Computed values

Task: estimate the PBEsol result for Y3Zn2Al (P4/mmm).
Answer: theoretical band gap 0.0 eV

Task: estimate the PBE0 result for Sr2AuP (Fm-3m).
Answer: theoretical band gap 1.5 eV

Q: What does TASK give for Al₂B₃N₄Sb (Imm2, #44)?
A: The density of states within about 0.2 eV of the Fermi level is 0.089 states/eV per atom.

Q: What does rev-vdW-DF2 give for Al₃Cu₃SeS₅ (P31m, #157) (remark: doubtful: it includes the strain energy of another functional's geometry)?
A: The energy of formation is -0.7 eV/atom.